Calculated properties

Task: estimate the transition-state theory on r2SCAN+rVV10 result for the reaction O-H* + Si(NCO)4 → O-Si(NCO)3* + HNCO at a full inhibitor layer of (dimethylamino)trimethylsilane (bound by SiMe3(NMe2) + H* → SiC3H9* + C2H7N; 0.7 per nm²) on methylated a-SiO2 representing SiOCH, with surface densities of 2.8 nm⁻² for Si-CH3 and 1.4 nm⁻² for OH (in-plane cell area 1.45 nm², pressure of the gas 10 Pa) (remark: not checked against measurements; one patch of a glass that a learned potential made; the slab may have a lower form; with estimated vibrations).
Answer: Arrhenius Ea of the reaction from the adsorbed state at 250 °C 1.70 eV, base-10 logarithm of the Arrhenius A factor for reaction from the adsorbed precursor state in s⁻¹ at 250 °C 11.0, lg(k/s⁻¹) for the reaction starting from the adsorbed state, 250 °C -5.4, log10 of the reverse rate constant in s⁻¹ at 250 °C -4.0, Ea,des of the gaseous product at 250 °C (Arrhenius) 0.29 eV and log10(A_des / s⁻¹) for the gaseous product at 250 °C 15.3